At the HSE06 level, TiMoGe2Si2 (Amm2) (-1% uniaxial strain along [001]) shows a volume of 14.3 Å³/atom.